Computed values

Crystal  Symmetry  Case  Theory  Remark  Highest zone-center phonon [cm-1]
Sr3PbH2  Cmcm  -  DFT (PBEsol)  without LO-TO splitting  969
Ca4PS2Cl  I4/mmm  -  PET-OMAD-S (machine-learned potential)  without LO-TO splitting  307
LiNbIrIn  F-43m  -  vdW-DF-C09  without LO-TO splitting  402
CuRuTi2  P4/mmm  -  PET-OMat-S (machine-learned potential)  without LO-TO splitting  341
Mn5Co6Ge  Immm  -  DFT (PBEsol)  without LO-TO splitting  310
C6H12N2O4Sn  C2/c  -  rVV10  without LO-TO splitting  3081
MgZrAu  P-62m  -  DFT (PBEsol)  without LO-TO splitting  313
LaPtSbO6  P312  -  SevenNet-l3i5 (machine-learned potential)  without LO-TO splitting  642
Zn2Bi2O7  C2/m  -  PET-OMAD-S (machine-learned potential)  without LO-TO splitting  741
Y2Cu4Pb5  I4/mmm  -  PET-OMAD-S (machine-learned potential)  without LO-TO splitting  183
Lu3HfN4  Cmmm  -  PET-OMAD-S (machine-learned potential)  without LO-TO splitting  615
CdCoOS  P4/nmm  -  CHGNet 0.3.0 (machine-learned potential)  without LO-TO splitting  366
TiRuPtAl  I-4m2  -  DFT (PBEsol)  without LO-TO splitting  329
Sc3O  P6_322  -  MACE-MPA-0 (machine-learned potential)  without LO-TO splitting  358
AgAlGeS4  I-4  -  PET-OMAD-S+D3(BJ) (machine-learned potential)  without LO-TO splitting  453
SrTiH4  R-3m  at 2 GPa  PET-MAD-S 1.6 (machine-learned potential)  without LO-TO splitting  1413